Computed values

Within r2SCAN on HSE06 geometries, the Sc-F pair (Sc_Si–F_i) in 4H-SiC (4H polytype, charge +1, spin 1/2, on the quasi-cubic site of Si, about Cs symmetry, nucleus: C with 3 Si at 1.82 to 1.85 Å and 1 Sc at 2.06 Å, 3.69 Å from the atom with the most spin, mean of 2 alike) is found to have a local spin population from Voronoi analysis of 0.035 electrons.

gaseous MoCp(NO) (name: (cyclopentadienyl)(nitrosyl)molybdenum) was studied in CCSD(T)//ωB97X-D3(BJ) (remark: not checked against measurements), where its vertical photodetachment energy of the anion equals 1.85 eV.

Within r²SCAN, an O atom (bonded to 3 In and 1 Ga; 2.77 Å from the defect) at an O vacancy with one H 3.6 Å away (charge -1; as H on metal; the missing O was bonded to 2 In and 1 Ga; the metals nearest to the vacant site are Zn at 1.5 Å, In at 1.9 Å, Zn at 2.1 Å, Zn at 2.6 Å and Ga at 3.0 Å) in amorphous InGaZnO4 cooled from the melt at 270 K/ps (remark: such values missed their lab check; a learned potential made the glass; metals trap two of the electrons, and in HSE06 such forms are almost never as stable as charge +1; includes a lasting rearrangement of the glass) is found to have an electric quadrupole coupling constant C_Q of the O-17 nucleus of -1.64 MHz and an electric-field-gradient (EFG) asymmetry η of 0.76.

Within transition-state theory with Eckart tunneling on PBE0-D3(BJ)//ωB97X-D3(BJ), the gas-phase protolysis Pt(CH3)3Cp + N2H4 → Pt(NH2NH)(CH3)3 + CpH (remark: the same calculation in ωB97M-V missed its lab check on rates) is found to have a log10(k∞/cm³ molecule⁻¹ s⁻¹) at 100 °C of -27.9, a log10(k∞/cm³ molecule⁻¹ s⁻¹) at 200 °C of -24.8, a log10(k∞/cm³ molecule⁻¹ s⁻¹) at 300 °C of -23.1 and a log10(k∞/cm³ molecule⁻¹ s⁻¹) at 400 °C of -21.9.